DFT results

## monoclinic ZrO2 (P21/c), C on O's site next to Sc on Zr's site, charge 0, spin 1/2, on the O site with 3 Zr at a mean 2.09 Å, about C1 symmetry, nucleus: Zr with 6 O at 2.04 to 2.34 Å and 1 C at 2.41 Å, 2.41 Å from the atom with the most spin
PBEsol on HSE06 geometries results
remark: this charge is never the stable one; the isotropic part is numerically unsure by about 3 MHz; the isotropic part lacks core polarization
isotropic ⁹¹Zr hyperfine coupling a: -27.0 MHz